First-principles data

At the HSE06+D3(BJ) level, CN2OS2 (P212121) (at 1 GPa) shows a calculated minimum vertical band gap of 3.593 eV.